Simulation summary

Mo atom inserted into amorphous CaMgSi₂O₆, defect charge +4, energetically preferred site of each cell, arithmetic mean over cells; r2SCAN (remark: a learned potential made the glass); net Bader charge of Mo: 2.31 e; net spin magnetization: 2 μ_B
Ge(100)-(2×1), with one OH and one H on each dimer, and every OH on the same side of the row, etch step (*Ge)2(*GeH)Ge(OH) + H2O(g) → (*Ge)(*GeH)Ge(OH)2 + *GeH (H2O breaking the Ge-Ge back bond), at the Ge that starts bonded to O at 1.80, Ge at 2.44, Ge at 2.45 and Ge at 2.52 Å, whose 2.45 Å bond breaks, 1.28 nm² cell; HSE06-D3(BJ)//r²SCAN+rVV10 (remark: r2SCAN+rVV10 missed its lab check on barriers); activation energy from the adsorbed state: 1.82 eV; barrier height relative to the separated reactants: 1.16 eV; reverse activation barrier: 0.80 eV
initially bare Si(111)-(2×2) adatom–rest-atom surface after adsorption of 7.8 HBr per nm², reaction HBr(g) → HBr(surface, split or whole), 1.53 nm² supercell; rev-vdW-DF2//r²SCAN+rVV10 (remark: r2SCAN+rVV10 missed its lab check on metals; a rebuilt layer, which a real surface needn't reach); mean reaction energy between zero coverage and this coverage: -1.69 eV; average ΔE of reaction over the coverage range from 5.9 per nm² to the present coverage: -0.38 eV
an O vacancy holding one H in amorphous In-Al oxide (In:Al = 2:1), charge -1, with H bonded to In at 1.78 Å, and 2.73 Å from the nearest O; r2SCAN (remark: a learned potential made the glass; this method's wavenumbers just missed their lab check); highest H vibrational frequency in the harmonic approximation: 1539 cm-1; H Bader charge: -0.44 e
amorphous HfO2 with 6.7 OH per nm², surface Hf atom (bonded to 5 O, and to O of the adsorbate; 2.9 Å below the adsorbate-free surface's top heavy atom) beside intact adsorbed Ti(OMe)4, coverage 0.84 per nm²; r²SCAN on r²SCAN+rVV10 geometries (remark: one small patch, and a learned potential made the glass; a bond of the surface opens); Bader atomic charge q(Hf) in the electronic ground state: 2.62 e; final-state Bader charge of Hf, including the core-hole charge: 2.76 e
amorphous mixed oxide of indium, gallium and zinc in the atomic proportions 3:1:1, Zn atom (bonded to 4 O at 1.89 to 2.09 Å), defect-free, melt-quenched sample 6; HSE06 on r²SCAN geometries (remark: such values missed their lab check; a learned potential made the glass); ⁶⁷Zn NQCC (C_Q): -26.6 MHz
the reaction CH3CH2I* → CH2CH2I* + H* on Ru(0001) precovered with 2.5 acac per nm², 1.59 nm² cell, acac: acetylacetonate; r²SCAN+rVV10//rev-vdW-DF2 (remark: the same calculation in rev-vdW-DF2 missed its lab check on clean surfaces' barriers; an adsorbed state may be short-lived; the barrier may be too high, as the path starts above the reactants' lowest state); reverse activation barrier from the separately adsorbed products: 1.15 eV
CH₂N* → HCN* + H* on Al-terminated θ-CuAl₂(001) with 8.2 N/nm² preadsorbed, supercell area of 1.46 nm²; rev-vdW-DF2 (remark: not checked against measurements; the surface itself rearranges; the layer rearranges into a higher form than its reference, and a lower one may exist; the layer rearranges into a lower form than its reference; the layer has a lower arrangement that the search missed; the search may have missed a lower arrangement of the layer; may include a further rebuilding of the surface); energy of reaction with all species adsorbed separately: 0.62 eV
ZrC (Fm-3m), vacancy-mediated lithium diffusion, on the Zr sublattice, in a pair with one Zr vacancy; PBEsol on r²SCAN geometries (remark: the same calculation in r2SCAN missed its lab check); activation energy for diffusion with a frozen-in vacancy concentration: 2.00 eV
β-Ga₂O₃, lithium–hydrogen defect pair (Li_{Ga}–Hᵢ), charge +1, spin 1, on the Ga site with 4 O at a mean 1.84 Å, about Cs symmetry, nucleus: O with 1 Li at 1.88 Å and 2 Ga at 1.89 to 2.00 Å, with the most spin, mean of 2 alike; PBEsol on HSE06 geometries; ¹⁷O isotropic hyperfine coupling constant: -17.1 MHz; anisotropic part b of the ¹⁷O hyperfine interaction (A∥ = a_iso + 2b): -46.7 MHz; ¹⁷O quadrupole coupling constant: -7.70 MHz; net spin within the atom's Voronoi cell: 0.613 electrons
pristine Cu(111) after an uptake of 4.6 N atoms nm⁻², recoil ejection of CuN from the surface, whole CuN group kicked away from the surface along its normal, ligands shared with neighbours included, 8 Cu-Cu, 1 Cu-N and 3 N-Cu surface bonds, Cu 0.27 Å below the topmost atom, 0.66 nm² slab cell at 0 K, single trajectory, 8.228 eV recoil, fragment = kicked atoms and clinging ligands, less whatever has broken away; r²SCAN molecular dynamics; drag-back force on the escaping fragment at 148.95 fs: 1.78 eV/Å; drag-back force on the escaping fragment at 174.22 fs: 0.14 eV/Å; drag-back force on the escaping fragment at 177.02 fs: 0.12 eV/Å
gaseous Fe(C4H6)(CO)2, name: (butadiene)dicarbonyliron; binary-encounter-Bethe (BEB) theory on G0W0 levels//ωB97X-D3(BJ) (remark: not checked against measurements; a ground state's spin is unsure); maximum total ionisation cross section by electron impact: 20.7 Å²; electron ionization (EI) cross-section peak energy: 85 eV
non-crystalline InGaZnO₄ formed by cooling at 3 kelvin per picosecond, O atom (bonded to 2 Ga and 2 Zn; 2.75 Å from the defect) at an O vacancy (charge +2; the missing O was bonded to 1 Ga and 2 Zn; nearest metals Zn at 2.1 Å, Ga at 2.1 Å, Zn at 2.9 Å, In at 2.9 Å and Ga at 3.1 Å); r2SCAN (remark: not checked against measurements; a learned potential made the glass; includes a lasting rearrangement of the glass; without the cell's charged background, about 0.2 eV higher per unit of positive charge; with the core hole its sign may differ); ΔE_B(O 1s, initial state) with respect to the pristine-film O average: 0.19 eV; initial-state ΔBE(O 1s) vs. the same atom without the defect: 0.04 eV
amorphous In-Zn-O with In:Zn = 1:2, Zn atom (bonded to 4 O; 3.93 Å from the defect) at an O vacancy with two H 4.1 and 4.2 Å away (charge 0; as two H on metals; the missing O was bonded to 4 In; the metals nearest to the vacant site are In at 2.3 Å, In at 2.6 Å, In at 2.6 Å, In at 2.8 Å and Zn at 3.0 Å); LAK on r²SCAN geometries (remark: such values missed their lab check; a learned potential made the glass); ⁶⁷Zn NQCC (C_Q): 22.7 MHz
the reaction AlH(CH2CHCH2)* → Al(CH2CHCH2)* + H* on Al-terminated NiAl(100); harmonic transition-state theory on r²SCAN+rVV10//rev-vdW-DF2 (remark: the same calculation in rev-vdW-DF2 missed its lab check on barriers); log10 of the rate constant of the forward reaction in s⁻¹ at 200 °C: 9.1; log10 of the rate constant of the forward reaction in s⁻¹ at 300 °C: 9.9; log10 of the rate constant of the forward reaction in s⁻¹ at 400 °C: 10.5; log10(k_rev/s⁻¹) at 300 °C, per site at unit coverages: 7.7
ZrO₂(-111) (monoclinic, hydroxylated, bridging OH at 4.5 nm⁻²), surface Zr atom (bonded to 6 O, and to O of the adsorbate; 1.5 Å below the adsorbate-free surface's top heavy atom; one of 2 alike) beside intact adsorbed Hf(OMe)4, areal coverage of 0.75 per square nanometer; HSE06 ΔSCF on r²SCAN+rVV10 geometries (remark: its lab check passed, but had no case like this; its calibration, in a metal, may not carry over; a bond of the surface opens; less sure for a transition metal in a compound); Zr 3d5/2 binding energy (referenced to the vacuum level of the adsorbate-free surface, calibrated to one measured line): 186.13 eV
amorphous In-Ga oxide (In:Ga = 1:5), O atom (bonded to 2 In and 2 Ga; 3.84 Å from the defect) at interstitial H (charge -1; as a hydroxyl; nearest metals Ga at 2.2 Å, Ga at 2.3 Å, Ga at 2.3 Å, Ga at 2.6 Å and Ga at 2.7 Å); LAK on r²SCAN geometries (remark: such values missed their lab check; a learned potential made the glass; metals trap two of the electrons, and in HSE06 such forms are almost never as stable as charge +1; includes a lasting rearrangement of the glass); oxygen-17 quadrupolar coupling C_Q: 3.46 MHz
parallel bilayer of Bi2SeTe2 midway between AbCaB CaBcA and AbCaB AbCaB stacking, stacking sequence read from the bottom up, capital letters denote anions; rev-vdW-DF2 (remark: not checked against measurements; sensitive to the choice of valence shells); energy relative to AbCaB CaBcA stacking: 47.07 meV per unit cell; distance from the top atomic plane of the lower layer to the bottom atomic plane of the upper layer: 3.179 Å
ordered Hf₀.₅Zr₀.₅O₂ (Pc), strontium–tantalum defect pair (Sr_{Hf}–Ta_{Hf}), polar orthorhombic phase, Hf and Zr in alternate (001) planes, charge -2, spin 1/2, about C1 symmetry, nucleus: O with 1 Ta at 2.13 Å, 2 Zr at 2.17 to 2.20 Å and 1 Hf at 2.24 Å, 2.13 Å from the atom with the most spin; HSE06; oxygen-17 hyperfine interaction tensor eigenvalue closest to zero: 4.27 MHz; ¹⁷O HFC principal value A_ii (second largest in magnitude): 5.33 MHz; ¹⁷O HFC principal value A_ii (greatest in magnitude): -6.63 MHz; core spin-polarisation contribution to A_iso(¹⁷O): 1.58 MHz
amorphous In2O3, In atom (bonded to 6 O at 2.14 to 2.45 Å), defect-free, quenched sample 5; HSE06 on r²SCAN geometries (remark: such values missed their lab check, which had only other elements; a learned potential made the glass); ¹¹⁵In quadrupolar coupling constant C_Q: 268 MHz
amorphous In-Zn-O with In:Zn = 2:1, In atom (bonded to 5 O; 2.57 Å from the defect) at interstitial H (charge +1; as a hydroxyl; nearest metals Zn at 2.4 Å, In at 2.6 Å, In at 2.8 Å, In at 2.9 Å and In at 3.0 Å); HSE06 on r²SCAN geometries (remark: such values missed their lab check, which had only other elements; a learned potential made the glass; the structure isn't a minimum in HSE06); ¹¹⁵In quadrupolar coupling constant C_Q: -48 MHz
Ir(111)-(2×2)-O (θ = 1/4, fcc sites), O atom (bonded to W) of intact adsorbed WOCl4, areal coverage of 0.98 per square nanometer; r²SCAN ΔSCF on r²SCAN+rVV10 geometries (remark: not checked against measurements; partly dissociated, with a bond stretched by over 18%; at best metastable, as a reacted form is lower; a bond of the surface opens); ΔBE(O 1s) vs. O bonded to W in WOCl₄(g) (adsorbate-free surface work function Φ added): -3.32 eV; O 1s BE shift, initial-state part (adsorbate-free surface WF added, reference: O bonded to W in gas-phase WOCl₄): -1.28 eV; electronic relaxation part of the work-function-corrected oxygen 1s XPS shift vs. O attached to W in WOCl₄ vapour (Φ of the adsorbate-free surface added): -2.04 eV
diamond (C), boron–tin defect pair (B_{C}–Sn_{C}), charge +1, atom: Sn with 6 C at 1.90 to 2.48 Å and 1 B at 2.01 Å, part of the defect; r²SCAN ΔSCF (remark: such values missed their lab check, which had only other elements; one k-point can split like atoms by about 0.3 eV); ΔE_B(Sn 3d) relative to Sn_C (q = 0): 1.82 eV; Sn 3d initial-state CLS vs. Sn_C (q = 0): 1.89 eV; final-state contribution to the Sn 3d core-level shift relative to Sn on the C site in charge state 0: -0.07 eV
NiSi (Pnma), O–O complex, with each O sitting off-centre in its own Ni vacancy,, MnP structure type, 96-site cell, pair separation 2.50 Å (site separation 2.65 Å), no common host neighbour, each O with 3 Si neighbours; r2SCAN; off-center displacement of O (lower of 2 different values): 1.14 Å; off-center displacement of O (higher of 2 different values): 1.20 Å
ZrB₂ (P6/mmm), interstitial chlorine (Clᵢ), ground-state configuration, Cl adjacent to 2 B, Cl₂ gas as the Cl reservoir; r²SCAN+rVV10 on rescaled r²SCAN geometries (remark: not checked against measurements); dissolution energy neglecting zero-point vibrations: 10.89 eV; ZPE-corrected solution energy (ZPE from r2SCAN): 10.97 eV
gaseous MoO, name: molybdenum monoxide; PBE0-D3(BJ)//ωB97X-D3(BJ) (remark: a ground state's spin is unsure); adiabatic electron affinity EA_ad: 0.92 eV
TaI₅* → TaI₄* + I* on H-precovered, Al-terminated Al₃Ta(110) (17.2 H/nm²), supercell area of 1.4 nm²; harmonic transition-state theory on r²SCAN+rVV10//rev-vdW-DF2 (remark: the same calculation in rev-vdW-DF2 missed its lab check on clean surfaces' barriers; the surface itself rearranges; the search may have missed a lower arrangement of the layer; may include a further rebuilding of the surface; any barrier to entering the layer is left out; may be too fast, as any rise to the separated fragments isn't counted); base-10 logarithm of the reaction probability per incident gas molecule at 300 °C, if not blocked by the layer: 0.0
missing N atom near the interface of a SiO₂ film on GaN(1-100), 3.3 Å into the GaN from interface 1, total charge +1, reaction: the N vacancy + H2 → 2 H on its cations; r²SCAN + harmonic transition-state theory (remark: one path at one site in one model; only H's modes are counted, with one too many at the saddle; no tunnelling; not checked against measurements); factor by which the reverse reaction is faster with hydrogen than with deuterium at 125 °C: 0.9; factor by which the reverse reaction is faster with hydrogen than with deuterium at 400 °C: 0.9
an N vacancy near the interface of Si3N4 on the polar faces of GaN, 5.1 Å into the amorphous Si3N4 from interface 1, the Ga face, (0001), of GaN against Si3N4; HISS (remark: one site in one model; shallow levels aren't counted; includes a wider rearrangement of the stack; its rebonding leaves an atom further out short of a bond); stable charge state q at E_F = E_V (GaN): 3 e
Hf(cyclo[CCHCHCHCH])Cp(NH) adsorbed on Hf/N-terminated HfN(100); rev-vdW-DF2; intramolecular Hf–N bond length of the adsorbed species: 2.01 Å
Ge(001)-(2×1)-H surface, reaction SiHCl3(g) + H* → SiHCl2* + HCl(g) (exchange with a surface group; the molecule's Si atom gives one of its own H atoms to the leaving group, and takes the surface's) at a surface Sn atom next to Ge, 2.56 nm² supercell; HSE06-D3(BJ)//r²SCAN+rVV10 (remark: not checked against measurements); activation energy referenced to an intermediate: 1.74 eV; transition state energy with respect to the isolated reactants: 1.24 eV; reverse barrier height with respect to the products in their adsorbed state: 1.25 eV; energetic span of the reaction path, desorption included (largest rise from any state to a later one): 1.74 eV
outward diffusion of F at the Si-terminated TaSi2(10-12) surface, the most weakly bound atom of an adsorbed layer of 4.9 F atoms/nm² (5 per cell), with the others left on the surface, from its most stable site up to 2.15 Å deep to that on the surface; RPBE on rescaled rev-vdW-DF2 geometries (remark: not checked against measurements; a host atom moved far off its site); ZPE-uncorrected overall barrier: 0.28 eV